Q: What does MACE-MPA-0 (machine-learned potential) give for La2Cu4P3 [I-4m2]?
A: The average volume per atom is 17.7 Å^3/atom.

Q: What does r2SCAN+D3(BJ) give for CBr3F [Pnma] (at 4.5 GPa)?
A: The lowest optical phonon frequency at Γ (imaginary shown as negative) is 35.58 cm^-1.

Q: What does DFT-PBEsol give for TiCoPtAl [F-43m] (+2.4% uniaxial strain along [001])?
A: The mass per unit volume is 10.07 g/cc, the nearest-neighbor distance averaged over all atoms is 2.602 Å, the minimum first-shell coordination distance d_min of Ti is 2.602 Å, the longest Ti bond length in the first coordination shell is 2.602 Å and the average lateral strain is -1.401 %.

Task: estimate the rev-vdW-DF2 result for ordered In0.25Ga0.75Se [R3m].
Answer: enthalpy of formation -0.52 eV/atom

Task: estimate the DFT-PBEsol result for Y2TiFe3Ge4 [C222] (on the lattice of Y2MnFe3Ge4).
Answer: nearest-neighbor distance averaged over all atoms 2.468 Å and mean distance between the titanium site and the 4 closest atoms 2.439 Å

Task: estimate the DFT-HSE06 result for Cu2SnSe2Te [Imm2] (remark: doubtful).
Answer: computed band gap E_g 0.53 eV

Q: What does r2SCAN+D3(BJ) give for ordered Hf0.25Zr0.75S0.25Te1.75 [P3m1] (at 3 GPa)?
A: The lattice constant a is 3.859 Å, the c-axis length is 25.38 Å, the mass per unit volume is 6.989 g/cc, the nearest-neighbor distance averaged over all atoms is 2.812 Å, the minimum first-shell coordination distance d_min of S is 2.558 Å and the longest S bond length in the first coordination shell is 2.558 Å.

Q: What does BLYP give for Al2SSe2 [I41md]?
A: The computed band gap E_g is 2.71 eV.

Q: What does PET-OMAD-S (machine-learned potential) give for CsCdBiBr6 [P312]?
A: The enthalpy of formation is -1.16 eV/atom.

Q: What does DFT-r2SCAN give for MnCo2Al5 [I4/mmm]?
A: The near-Fermi-level density of states (DOS, window half-width ≈ 0.2 eV) is 0.289 states/eV per atom, the DOS spin polarization near E_F is 17.30 % and the maximum spin magnetic moment on a single atom is 2.758 Bohr magnetons.

Task: estimate the DFT-r2SCAN result for FeCo [R-3m] (on the lattice of FePt).
Answer: magnetization M 2.49 μB/atom
In the lab, unstrained FeCo (CsCl type (B2), Pm-3m) shows a saturation moment per atom of 2.35 μB (atomically ordered).

Q: What does DFT (LDA) give for Ni3Sb4 [C2/m]?
A: The near-Fermi-level density of states (DOS, window half-width ≈ 0.2 eV) is 0.497 states/eV per atom.

Task: estimate the DFT-r2SCAN result for KPdF6 [R-3m] (-3.6% uniaxial strain along [1-100], other dimensions held).
Answer: computed band gap E_g 0.00 eV

Q: What does DFT-r2SCAN give for Sr2HfAsO6 [P21/c]?
A: The mass per unit volume is 6.756 g/cc, the nearest-neighbor distance averaged over all atoms is 2.111 Å, the lattice constant a is 5.685 Å, the b is 5.667 Å, the c-axis length is 9.813 Å and the ∠(a, c) of the conventional cell is 125.3 deg.

Task: estimate the DFT-PBEsol result for Pd6AuCu2Sn3 [Pmmm] (-0.75% biaxial strain in the (010) plane).
Answer: average volume per atom 15.5 Å^3/atom

Task: estimate the r2SCAN+rVV10 result for C4H6I2N2Zn [Cmcm] (at 2 GPa).
Answer: computed E_g^dir 3.976 eV